Simulation summary

When hexagonal GaAlSe2 [No. 187] is calculated with DFT (LDA), the hole effective mass m_h* harmonically averaged over directions is 0.287 mₑ, the arithmetic mean of the Voigt and Reuss shear moduli is 19.23 GPa, the Hill-averaged Young's modulus is 47.94 GPa, the stiffness matrix element C11 is 99.64 GPa and the stiffness matrix element C12 is 27.83 GPa.
When tetragonal Ti2PtNiGe2 [No. 115] is calculated with DFT-r2SCAN, the hole effective mass m_h* harmonically averaged over directions is 0.696 mₑ.
We ran DFT-PBEsol on triclinic CaAg2SiSeS3 [No. 1] (remark: doubtful: the gap is so narrow that the bands may be inverted) and found that its hole effective mass m_h* harmonically averaged over directions is 0.335 mₑ.
When rhombohedral CdHg2Zn2S5 [No. 160] is calculated with DFT-PBEsol (remark: doubtful: the gap is so narrow that the bands may be inverted), the hole effective mass m_h* harmonically averaged over directions is 0.157 mₑ.
When RbNaZnSe2 [I-4m2] is calculated with DFT-r2SCAN, the hole effective mass m_h* harmonically averaged over directions is 1.152 mₑ.
When rhombohedral Pb3Ge4S3Se4 [No. 160] is calculated with BEEF-vdW (remark: doubtful), the hole effective mass m_h* harmonically averaged over directions is 0.915 mₑ.
We ran DFT-r2SCAN on monoclinic Cu3Al2GaS6 [No. 12] (remark: doubtful) and found that its hole effective mass m_h* harmonically averaged over directions is 0.702 mₑ.
When monoclinic CsK3Au2BiSb [No. 6] is calculated with MGGAC (remark: doubtful), the hole effective mass m_h* harmonically averaged over directions is 2.692 mₑ.
We ran DFT-r2SCAN on rhombohedral InAlSe3 [No. 161] and found that its hole effective mass m_h* harmonically averaged over directions is 0.541 mₑ, its arithmetic mean of the Voigt and Reuss shear moduli is 30.37 GPa, its Hill-averaged Young's modulus is 79.94 GPa, its stiffness matrix element C11 is 124.8 GPa and its stiffness matrix element C12 is 60.70 GPa.
We ran WC on hexagonal K2Zn2PAs [No. 187] and found that its hole effective mass m_h* harmonically averaged over directions is 0.128 mₑ.
When monoclinic Sn2Pt2S6TeSe [No. 8] is calculated with r2SCAN+rVV10, the hole effective mass m_h* harmonically averaged over directions is 0.755 mₑ and the energy of mixing ΔE_mix (reference states: SnPtS3Se and SnPtS3Te, both in space group Pm) is 1.345 meV/atom.
When tetragonal SrYNO [No. 123] is calculated with DFT-PBEsol, the hole effective mass m_h* harmonically averaged over directions is 0.247 mₑ, the arithmetic mean of the Voigt and Reuss shear moduli is 90.11 GPa, the Hill-averaged Young's modulus is 219.2 GPa, the stiffness matrix element C11 is 267.9 GPa and the stiffness matrix element C12 is 86.09 GPa.
When orthorhombic Cs3VO2S2 [No. 44] is calculated with DFT-PBEsol, the hole effective mass m_h* harmonically averaged over directions is 3.957 mₑ.
We ran DFT-r2SCAN on Mg3Zn3S2Te4 [Cm] (remark: doubtful) and found that its hole effective mass m_h* harmonically averaged over directions is 0.527 mₑ.
We ran DFT-PBEsol on monoclinic Bi2GaO4F [No. 12] and found that its hole effective mass m_h* harmonically averaged over directions is 1.053 mₑ, its arithmetic mean of the Voigt and Reuss shear moduli is 39.33 GPa, its Hill-averaged Young's modulus is 104.5 GPa, its Poisson's ratio (Voigt–Reuss–Hill average) is 0.329 and its speed of sound (longitudinal, polycrystalline) is 4.098 km/s.
We ran DFT-PBEsol on B2NP [P-4m2] (remark: doubtful: the gap is so narrow that the bands may be inverted) and found that its hole effective mass m_h* harmonically averaged over directions is 0.243 mₑ.
When Ag2HgGeS2Se2 [Fmm2] is calculated with mBJ (remark: doubtful), the hole effective mass m_h* harmonically averaged over directions is 0.906 mₑ.
We ran DFT-r2SCAN on rhombohedral InSc3O6 [No. 148] (remark: doubtful) and found that its hole effective mass m_h* harmonically averaged over directions is 1.562 mₑ.
We ran DFT-r2SCAN on orthorhombic yttrium orthoniobate [No. 63] (remark: doubtful) and found that its hole effective mass m_h* harmonically averaged over directions is 2.181 mₑ.
We ran r2SCAN+D3(BJ)-ATM on trigonal MgCd5S2Te4 [No. 156] and found that its hole effective mass m_h* harmonically averaged over directions is 0.322 mₑ.
When orthorhombic SrScAgTe3 [No. 63] is calculated with DFT-r2SCAN, the hole effective mass m_h* harmonically averaged over directions is 0.310 mₑ.
We ran vdW-DF on LiBiTi2O6 [Pmm2] (remark: doubtful) and found that its hole effective mass m_h* harmonically averaged over directions is 1.775 mₑ.
We ran DFT-r2SCAN on tetragonal Cd2GeSiAs4 [No. 82] and found that its hole effective mass m_h* harmonically averaged over directions is 0.106 mₑ and its ω_max(Γ) of the simulation cell is 375.5 1/cm.
When ZnVO3 [Cmcm] is calculated with DFT-PBEsol (remark: doubtful), the hole effective mass m_h* harmonically averaged over directions is 8.424 mₑ.